Computed values

| Formula | Space group | System | Theory | Electron work function [eV] |
|---|---|---|---|---|
| N4 Zr5(10-13) | P-3m1 | - | r2SCAN meta-GGA | 2.8 |
| Ac3 Rh2(11-23) | R-3c | - | r2SCAN meta-GGA | 2.9 |
| Cu4 Ge4 La3(103) | Immm | - | r2SCAN meta-GGA | 3.1 |
| alpha-ditantalum carbide(01-12) | P-3m1 | - | r2SCAN meta-GGA | 3.7 |
| Al1 Ge1 Ni1(100) | F-43m | spin polarisation off | r2SCAN+rVV10 | 4.3 |
| Ge3 Ta4 V1(110) | I4/mcm | - | r2SCAN meta-GGA | 4.6 |
| Sc2C | P-3m1 | (01-13) surface | r2SCAN meta-GGA | 3.1 |
| Fe2Co | Cmcm | (001) surface | r2SCAN meta-GGA | 4.9 |
| Nb2 Si2 Ta1(211) | P4/mbm | - | r2SCAN meta-GGA | 4.3 |
| Pu2Al3Si4 | Cmce | (021) surface | r2SCAN meta-GGA | 3.6 |
| Au2 In1 Sc1(110) | Fm-3m | - | r2SCAN meta-GGA | 4.2 |
| YSc2Mg2 | Cmcm | (151) surface | DFT (PBEsol) | 3.6 |
| Bi5 In5 Sn2(010) | C2/m | - | RPBE | 3.7 |
| antiperovskite Y3InC(110) | - | - | r2SCAN+rVV10 | 2.4 |
| B1 Rh3 Zr1(111) | Pm-3m | - | r2SCAN meta-GGA | 5.0 |
| Cu1 Li2 Zn2(01-15) | R-3m | - | r2SCAN meta-GGA | 3.9 |
| Bi1 Pd2 Te1(11-20) | P-6m2 | - | RPBE | 4.4 |
| Ti6ZnSn | Pm-3 | (210) surface | r2SCAN meta-GGA | 4.0 |
| TiAuGa2 | P4/mmm | (111) surface | r2SCAN meta-GGA | 4.4 |
| C3 Cr2 Ta2(10-14) | R-3m | - | r2SCAN meta-GGA | 3.8 |
| Co8 Pt1(110) | Cmcm | - | r2SCAN+rVV10 | 5.0 |
| Er1 Fe9 Zr2(10-11) | R-3m | - | r2SCAN meta-GGA | 3.4 |
| Zr2CoP | P21/m | (10-1) surface | r2SCAN meta-GGA | 3.2 |
| Ba2RhCu | P63/mmc | (0001) surface | r2SCAN+rVV10 | 2.6 |